Calculated properties

Within MS1, AgCuTh₂As₂O₂ in P4̄m2 (remark: doubtful: it includes the strain energy of another functional's geometry) is found to have an E_mix (ref. ThCuAsO and ThAgAsO, both P4/nmm) of 22.19 meV atom⁻¹.